Computed values

crystal, space group, functional, result
Y5Bi4Se, I4/m, r2SCAN+rVV10, elongation of the equilibrium shape 1; flatness of the equilibrium shape 1.02; mean surface energy of the equilibrium shape 0.65 J/m²; formation energy of a 5 nm particle -1.134 eV per atom; sphericity of the equilibrium shape 0.81
strontium mononitride (SrN), C2/m, r2SCAN+rVV10, elongation of the equilibrium shape 1.02; flatness of the equilibrium shape 1.12; share of the equilibrium shape on its main form of face 56 %; mean surface energy of the equilibrium shape 0.66 J/m²; formation energy of a 5 nm particle -0.617 eV per atom; sphericity of the equilibrium shape 0.86